crystal & space group & case & functional & remark & result \\
\hline
rutile-type ruthenium oxide & - & - & optB88-vdW & - & density of states within about 0.4 eV of the Fermi level 0.712 states/eV per atom \\
cubic CrRu₄V₃ & Im3̄m, cubic & - & PBEsol & - & density 9.668 g/cm³; mean distance to the nearest neighbour 2.571 Å; lattice constant a 5.937 Å; mean distance from V to its 8 nearest neighbours 2.571 Å; mean distance from Cr to its 8 nearest neighbours 2.571 Å \\
Au₂Ga₅ & - & (001) film, ~10 Å thick, indexed on the ordered crystal's axes, outermost Au replaced by Hg & LDA & - & density of states within about 0.2 eV of the Fermi level 0.347 states/eV per atom \\
AuInSb & P3m1 & - & PET-OMAD-S (machine-learned potential) & - & volume 24.1 Å³/atom \\
trigonal CoSiTi & P31m, trigonal & point defect Re_Si (next to 6 Co and 3 Ti), 1 out of 9 & r2SCAN & - & density of states within about 0.4 eV of the Fermi level 0.738 states/eV per atom \\
monoclinic Mo₂Se₆V & Cm, monoclinic & sheet, 1 ML & r2SCAN+rVV10 & - & largest spin moment on one atom 0.989 μB \\
monoclinic SnTe₂Y₃ & C2/c, monoclinic & point defect I_Te (site 2 of 2), 1 out of 12 & PBEsol & - & substitution energy 0.90 eV \\
Y4CN & Imma & (110) surface, 5.0 Å film & r2SCAN+rVV10+SOC & doubtful: it includes the strain energy of another functional's geometry & surface energy 1.08 J/m2 \\
trigonal LaMgNi₂Si₂ & P3̄m1, trigonal & (112̄0)-oriented surface, 8.2 Å thin film & r2SCAN & - & density of states within about 0.2 eV of the Fermi level 0.725 states/eV per atom \\
orthorhombic Au₂HfPd & Pmmn, orthorhombic & - & PET-OMat-S (machine-learned potential) & - & formation energy -0.63 eV/atom \\
Cu2CdGeS3Te & Cm & Pb substituting for Cu, 1 in 8 & r2SCAN & - & calculated widest gap near the Fermi level 0.525 eV; calculated gap between filled and empty levels 0.000 eV \\
monoclinic ordered Hf₀.₂₅Zr₀.₇₅MoSi & Pm, monoclinic & - & HSE06 & doubtful: it includes the strain energy of another functional's geometry & energy of mixing from HfMoSi and ZrMoSi in the Pnma structure 0.098 meV/atom \\
trigonal CNb₂Se₂ & P3̄m1, trigonal & - & LDA & - & density of states within about 0.4 eV of the Fermi level 0.257 states/eV per atom \\
orthorhombic Ni₃Rh₂ & Immm, orthorhombic & (001)-oriented surface, 6.4 Å thin film & HSE06 & - & calculated band gap 0.00 eV \\
Pd3Al & P4/mbm & - & HSE06 & - & density of states within about 0.4 eV of the Fermi level 0.387 states/eV per atom \\
CoNi2Te2 & Ibam & - & r2SCAN+rVV10 & - & density of states within about 0.2 eV of the Fermi level 0.507 states/eV per atom \\
monoclinic As₂Ga₅P₂Sb₂Sn & Cm, monoclinic & long dopant–dopant distance & OFR2 & - & calculated gap between filled and empty levels 0.000 eV \\
Sc2Mn2FeCo3C2 & Fmmm & - & HSE06 & doubtful: it includes the strain energy of another functional's geometry & formation energy 0.05 eV/atom \\
Ta6NbWC4N4 & Fmm2 & - & PBEsol & - & volume 10.8 Å³/atom \\
orthorhombic AsBiSr₂Zn & Cmc2₁, orthorhombic & - & PBEsol & - & bulk modulus 36 GPa \\
orthorhombic AgBiSn₂ & Cmcm, orthorhombic & (001)-oriented surface, 8.5 Å thin film & PET-OMat-S (machine-learned potential) & - & surface energy 0.39 J/m2 \\
hexagonal CN₅Nb₆ & P6̄m2, hexagonal & - & AM05 & - & density of states within about 0.4 eV of the Fermi level 0.312 states/eV per atom \\
AuAgIn4 & P4/mmm & - & PET-MAD-S 1.6 (machine-learned potential) & without LO-TO splitting & highest zone-center phonon frequency 137 cm-1 \\
Cu5Sn & Cmmm & (100) surface, 7.6 Å film & r2SCAN & - & surface energy 1.30 J/m2 \\
tetragonal ordered Mg₀.₂Cd₀.₈S₀.₆Te₀.₄ & I4̄m2, tetragonal & - & PBEsol & without LO-TO splitting & highest zone-center phonon frequency 302 cm-1 \\
monoclinic AuFePd₃ & C2/c, monoclinic & - & HSE06 & - & net magnetic moment 0.80 μB/atom \\
cubic LaRhSi & P2₁3, cubic & (001)-oriented surface, 6.3 Å thin film & MACE-MPA-0 (machine-learned potential) & - & surface energy 1.16 J/m2 \\
TiAuZn2 & F-43m & (110) surface, 4.4 Å film & r2SCAN & - & mean distance to the nearest neighbour 2.666 Å; distance between the film's outermost nuclei 2.947 Å; shortest distance between two atoms 2.608 Å \\
orthorhombic Ga₆PdRu₅ & Immm, orthorhombic & (001)-oriented surface, 12.7 Å thin film & r2SCAN+rVV10+SOC & doubtful: it includes the strain energy of another functional's geometry & surface energy 2.23 J/m2 \\
orthorhombic FeMnNi₃Pd₃ & Pmmm, orthorhombic & - & r2SCAN & - & net magnetic moment 1.29 μB/atom \\
cubic CuGaIrV & F4̄3m, cubic & (110)-oriented surface, 18.9 Å thin film & BEEF-vdW & - & work function 4.87 eV \\
BaPt2In & P63/mmc & (10-10) surface, 4.0 Å film & r2SCAN+SOC & doubtful & density of states within about 0.2 eV of the Fermi level 0.801 states/eV per atom \\